Calculated properties

| Crystal | Space group | Case | Functional | Remark | Result | observed |
|---|---|---|---|---|---|---|
| ordered Ga0.5Al0.5As | R3m, No. 160 | neutral vacancy on the arsenic sublattice (next to 4 Ga), pure-element reservoirs, 32-atom supercell | MACE-MPA-0 (machine-learned potential) | - | E_form 2.79 eV | - |
| NbTiC2(10-10) surface | R-3m, No. 166 | d_slab = 4.5 Å | DFT (PBEsol) | - | mean density of states in a window of roughly ±0.2 eV centred on E_F 0.720 states/eV per atom | - |
| Co3IrRu(110) surface | I4mm, No. 107 | d_slab = 7.4 Å | DFT (PBEsol) | - | mean distance to the closest neighbouring atom 2.391 angstrom; vertical distance between the film's topmost and bottommost nuclei 5.556 angstrom; shortest interatomic contact 2.317 angstrom | - |
| OsSbS(001) surface | P21/c, No. 14 | d_slab = 11.6 Å | PET-OMat-S (machine-learned potential) | - | E_surf 1.18 J/m2 | - |
| dinickel boride | I4/mcm, No. 140 | substitutional copper impurity at the nickel site, site fraction 1/16 | MACE-MPA-0 (machine-learned potential) | - | substitution energy 0.59 eV | - |
| In2RuLi(110) surface | Fm-3m, No. 225 | d_slab = 4.5 Å | DFT (PBEsol) | - | E_surf 1.04 J/m2 | - |
| Rh3Si2(0001) surface | P-3m1, No. 164 | d_slab = 15.1 Å | revPBE | - | mean density of states in a window of roughly ±0.2 eV centred on E_F 0.450 states/eV per atom | - |
| TaTiSi4(010) surface | Amm2, No. 38 | d_slab = 3.5 Å | r²SCAN+SOC | - | workfunction 4.73 eV | - |
| TiZrCN | R3m | B substituting for N (next to 6 Ti), 12.5% B | LAK | - | mean density of states in a window of roughly ±0.4 eV centred on E_F 0.268 states/eV per atom | - |
| hcp nickel | - | - | DFT (PBEsol) | - | net magnetization 0.67 Bohr magnetons per atom | Ni (Fm-3m): saturation moment per atom = 0.606 μB (extrapolated to 0 K) |
| ZnBeO2(110) surface | I-42d, No. 122 | d_slab = 7.5 Å | HSE06@PBE | - | E_vac − E_VBM 7.73 eV | - |
| CsScF4 | I-4m2 | (100) surface, 4.1 Å film | optB88-vdW | doubtful: it includes the strain energy of another functional's geometry | E_surf 0.20 J/m2 | - |
| ordered Ga0.5Al1.5O3 | R3, No. 146 | substitutional zinc impurity at the aluminum site (site 1 of 3), site fraction 1/12 | DFT (PBEsol) | - | substitution energy 6.11 eV | - |
| ZrGe2Si3N8 | R-3m, No. 166 | - | DFT (PBEsol) | - | theoretical density 5.265 g/cm^3; mean distance to the closest neighbouring atom 1.902 angstrom; unit-cell parameter a 5.736 angstrom; c lattice constant 14.37 angstrom; average distance d_avg from Ge to the 4 nearest atoms 1.907 angstrom; average distance d_avg from Zr to the 4 nearest atoms 2.104 angstrom | - |
| Al4CoPt | I422, No. 97 | - | r2SCAN meta-GGA | - | average volume per atom 15.0 Å3/atom | - |
| ordered ZnS0.5Se0.5 | P-4m2, No. 115 | neutral copper in an interstitial position, pure-element reservoirs, 32-atom supercell | DFT-LDA | doubtful: it includes the strain energy of another functional's geometry | E_form 2.66 eV | - |
| HfZr3N4 | P-6m2 | B substituting for N (next to 3 Hf and 3 Zr), 1 in 16 | DFT (PBE) | - | mean density of states in a window of roughly ±0.4 eV centred on E_F 0.277 states/eV per atom | - |
| Ga2Al2GeO8 | Cm | - | DFT (PBEsol) | - | unit-cell parameter a 11.94 angstrom; length of lattice vector b 2.964 angstrom; c lattice constant 9.287 angstrom | - |
| Ga4In2PAs5 | Pmm2, No. 25 | substitutional zinc impurity at the gallium site (next to 3 As and 1 P), site fraction 1/8 | DFT (PBE) | doubtful: it includes the strain energy of another functional's geometry | substitution energy 0.66 eV | - |
| MoSeTe | P63mc | sheet, 2 layers | rev-vdW-DF2 | doubtful | E_vac − E_VBM 4.40 eV | - |
| BiSnCuAu(11-20) surface | P3m1, No. 156 | d_slab = 6.7 Å | r2SCAN meta-GGA | - | mean density of states in a window of roughly ±0.2 eV centred on E_F 0.518 states/eV per atom | - |
| HfTiO4 | P21/m | (010) surface, 7.3 Å film | HSEsol | doubtful: the cells may differ in a second way, such as a distortion that only some of them made, so their differences needn't come from the stated change | calculated electronic band gap 4.99 eV | HfTiO4 (orthorhombic, Pbcn): optical gap = 3.42 eV (film, annealed, indirect allowed transition, XPS Hf:Ti 0.38:0.62, optical absorption) |
| corundum-type titanium sesquioxide(0001) surface | - | d_slab = 6.9 Å | DFT (PBEsol) | - | mean distance to the closest neighbouring atom 1.910 angstrom; vertical distance between the film's topmost and bottommost nuclei 5.534 angstrom; shortest interatomic contact 1.818 angstrom | - |
| Si6C4SnGe | P1, No. 1 | - | DFT (PBEsol) | - | average volume per atom 13.5 Å3/atom | - |